When a neutral N-on-P antisite in Ga4N2PAs (Cm) (32-atom cell) is calculated with DFT-r2SCAN, the near-Fermi-level density of states (DOS, window half-width ≈ 0.4 eV) is 0.072 states/eV per atom.
When a neutral germanium-on-tin antisite (site 1 of 4) in ordered Sn₀.₄Ge₀.₆ (Cm) (30-atom simulation cell) is calculated with DFT (LDA), the near-Fermi-level density of states (DOS, window half-width ≈ 0.4 eV) is 0.069 states/eV per atom.
When a neutral ruthenium-on-aluminum antisite (8-fold site) in Ru₃PtAl₄ (R3̄m) (32-atom simulation cell) is calculated with DFT-r2SCAN, the near-Fermi-level density of states (DOS, window half-width ≈ 0.4 eV) is 0.431 states/eV per atom.
When MoNiAl₁₀ (R3̄) is calculated with vdW-DF, the near-Fermi-level density of states (DOS, window half-width ≈ 0.4 eV) is 0.497 states/eV per atom.
We ran DFT-HSE06 on Sr₂CaPt₇Si₂ (C2/m) and found that its near-Fermi-level density of states (DOS, window half-width ≈ 0.4 eV) is 0.280 states/eV per atom.
When Mg substituting for Pd in MnP-type PdSi (Pnma) (1 in 16) is calculated with DFT-r2SCAN, the near-Fermi-level density of states (DOS, window half-width ≈ 0.4 eV) is 0.286 states/eV per atom.
When Nb substituting for Si in Heusler MnCo2Si (Fm-3m) (1 in 8) is calculated with rVV10, the near-Fermi-level density of states (DOS, window half-width ≈ 0.4 eV) is 0.418 states/eV per atom, the spin polarisation near the Fermi level is 50.38 %, the total magnetic moment per cell is 40.99 μB and the maximum site-projected spin moment is 3.049 μB.
When antimony at the arsenic position (site 3 of 3) in La₂Cu₃AuAs₄ (C222) (1 of 12 replaced) is calculated with optPBE-vdW, the near-Fermi-level density of states (DOS, window half-width ≈ 0.4 eV) is 0.237 states/eV per atom.
When Bi substituting for Ta in TiTaSn4 (I4/mcm) (1 in 4) is calculated with r²SCAN+SOC, the near-Fermi-level density of states (DOS, window half-width ≈ 0.4 eV) is 0.582 states/eV per atom.
We ran MS1 on manganese at the nickel position in B2 NiAl (1 of 16 replaced) and found that its near-Fermi-level density of states (DOS, window half-width ≈ 0.4 eV) is 0.473 states/eV per atom.
When strontium at the barium position in BaNi₃ (P6₃/mmc) (1 of 8 replaced) is calculated with DFT-r2SCAN, the near-Fermi-level density of states (DOS, window half-width ≈ 0.4 eV) is 1.042 states/eV per atom.
When AlGe₂₇C₄ (Cm) is calculated with GFN1-xTB (tight binding), the near-Fermi-level density of states (DOS, window half-width ≈ 0.4 eV) is 0.134 states/eV per atom.